Simulation summary

[HSE06] YGaGeO₅ in No. 55: calculated direct gap E_g^dir = 5.33 eV
[r2SCAN] HfIrSi in No. 62, (012) face: surface energy per unit area = 2.43 J/m^2
[r2SCAN+rVV10] Ba₂OTe in No. 129: net spin moment = 0.00 μB/atom
[r2SCAN] SrBe₂N₂ in No. 140: density ρ = 3.75 g/cm^3, E_hull (compound itself excluded from the hull) = -122 meV per atom, energy of cohesion = 5.02 eV/atom